Calculated properties

a stack of two As2SO6 monolayers was studied in r2SCAN+rVV10, where its energy per unit area required to separate the layers equals 0.331 J/m2, its ks equals 25.8 GPa/nm and its z_min(upper-layer nuclei) − z_max(lower-layer nuclei) equals 1.300 Å.
Within r2SCAN+rVV10, hexagonal FeSn(0001) with a trigonal Ta2N(0001) overlayer is found to have a work per unit area to separate the interface into two free surfaces of 4.83 J/m2, a shortest distance across the interface of 2.49 Å and a V_CPD of 0.13 eV.
Within r2SCAN+rVV10, cubic ZrO2(111) with a tetragonal MgH2(100) overlayer is found to have a work per unit area to separate the interface into two free surfaces of 1.26 J/m2, a shortest distance across the interface of 1.95 Å and a dipole-induced potential shift at the interface of -0.21 eV.
R-3m MoB2(10-14) on Pmc21 AlInN2(100) [wurtzite (11-20)] was studied in r2SCAN+rVV10 (remark: this method failed a lab check: work of separation), where its work per unit area to separate the interface into two free surfaces equals 2.38 J/m2.
orthorhombic PtO2(110) with an orthorhombic CuSe2(101) overlayer was studied in r2SCAN+rVV10 (remark: this method failed a lab check: work of separation), where its work per unit area to separate the interface into two free surfaces equals 1.42 J/m2.
cubic CuCl(110) with a trigonal Ta2N(10-10) overlayer was studied in r2SCAN+rVV10 (remark: this method failed a lab check: work of separation), where its work per unit area to separate the interface into two free surfaces equals 2.12 J/m2.
K(110) on MoSi2(101) (molybdenum disilicide structure) was studied in r2SCAN+rVV10, where its reversible work per unit area to separate the interface into two free surfaces equals 1.31 J/m2, its Wad (capped at 2γ_metal) equals 0.26 J/m2, its wetting angle θ equals 0 deg and its metal–substrate distance equals 2.41 Å.
Within r2SCAN+rVV10, cubic AlSb(110) with a monoclinic ZrS3(001) overlayer is found to have a work per unit area to separate the interface into two free surfaces of 0.40 J/m2, a shortest distance across the interface of 2.27 Å and a dipole-induced potential shift at the interface of 0.82 eV.
Pt(111) on top of rutile-structured RuO2(101) was studied in r2SCAN+rVV10, where its reversible work per unit area to separate the interface into two free surfaces equals 1.95 J/m2, its Wad (capped at 2γ_metal) equals 1.95 J/m2, its wetting angle θ equals 94 deg and its metal–substrate distance equals 1.88 Å.
Within r2SCAN+rVV10, tetragonal BaHBr(001) with a tetragonal Hf3Te2(001) overlayer (remark: this method failed a lab check: work of separation) is found to have a work per unit area to separate the interface into two free surfaces of 0.24 J/m2.
Within r2SCAN+rVV10, Ag(001) on top of In2O3(110) (bixbyite type) (remark: this method failed a lab check: a work of adhesion's change between two substrates) is found to have a reversible work per unit area to separate the interface into two free surfaces of 1.29 J/m2, a Wad (capped at 2γ_metal) of 1.29 J/m2 and a wetting angle θ of 90 deg.
orthorhombic Ca2GeO4(100) with an orthorhombic InGaN2(110) [wurtzite (10-10)] overlayer was studied in r2SCAN+rVV10, where its work per unit area to separate the interface into two free surfaces equals 1.92 J/m2, its shortest distance across the interface equals 2.05 Å and its dipole-induced potential shift at the interface equals 2.41 eV.